HF on a clean germanium (100) surface, p(2×2) reconstruction with asymmetric (buckled) dimers, molecularly adsorbed at 0.78 per nm²
functional: r2SCAN+rVV10
minimum nonbonded F(ads)···Ge(surf) distance: 2.63 Å
largest adsorption-induced change in F-H bond length: 0.020 Å